DFT results

| Crystal | Space group | Theory | DD-r²SCANH Eg(min. direct) − Eg(fundamental) [eV] |
|---|---|---|---|
| Bi1 Cl1 S1 | Pnma | DD-r2SCANH with spin-orbit coupling | 0.16 |
| Hg2 Mo2 O7 | P2/c | DD-r2SCANH with spin-orbit coupling | 0.20 |
| RbAl(SO4)2 | P-3m1 | DD-r2SCANH with spin-orbit coupling | 0.03 |
| B2 Ca1 O6 Sn1 | R-3 | DD-r2SCANH with spin-orbit coupling | 0.37 |
| Bi1 O3 Tl3 | Cm | DD-r2SCANH with spin-orbit coupling | 0.37 |
| Cs1 Li1 Mo1 O4 | F-43m | DD-r2SCANH with spin-orbit coupling | 0.00 |
| Br2 F1 K1 | P-6m2 | DD-r2SCANH with spin-orbit coupling | 0.00 |
| antiperovskite Li3OBr | - | DD-r2SCANH with spin-orbit coupling | 0.00 |
| Br2 Cs1 F1 | P-6m2 | DD-r2SCANH with spin-orbit coupling | 0.00 |
| h-MgO | P63/mmc | DD-r2SCANH | 0.00 |
| Hg1 O2 Sr1 | R-3m | DD-r2SCANH with spin-orbit coupling | 0.21 |
| 2H-CdI2 | P-3m1 | DD-r2SCANH with spin-orbit coupling | 0.36 |
| PbUO4 | R-3m | DD-r2SCANH with spin-orbit coupling | 0.16 |
| Al1 Cd1 Cl4 | P-1 | DD-r2SCANH with spin-orbit coupling | 0.30 |
| MgAl2O4 spinel | Fd-3m | DD-r2SCANH | 0.01 |
| Be2 Cu1 F1 O2 | Cmc21 | DD-r2SCANH with spin-orbit coupling | 0.33 |